[r²SCAN] Cs3Rb2CuSbAs (space group R3m): formation energy per atom = -0.47 eV per atom
[optB88-vdW] rutile TaO2 (space group P4_2/mnm), biaxial ε∥ = -3.6%, (110) plane: density of states within about 0.2 eV of the Fermi energy = 0.330 states/eV per atom
[r²SCAN] IrAl2 (space group Fm-3m), +1% [111] uniaxial strain: cell volume per atom = 16.7 Å³/atom
[r2SCAN+D3(BJ)] Pt3TeS3Se2 (space group P3m1), -3% biaxial strain in the (0001) plane: out-of-plane strain normal to (0001) = 7.455 %